Simulation summary

crystal	space group	system	functional	remark	activation energy of diffusion with equilibrium vacancies (Zr-rich) [eV]	activation energy of diffusion with equilibrium vacancies (Si-rich) [eV]
zirconium disilicide (ZrSi2)	Cmcm	vacancy-assisted titanium migration, Zr-site substitution with a V_Zr partner, c < a < b setting, rich conditions bounded by elemental references or zero vacancy formation energy, other phases neglected	PBEsol on r2SCAN geometries	the same calculation in r2SCAN missed its lab check; diffusion in real samples may be far faster	8.78	6.50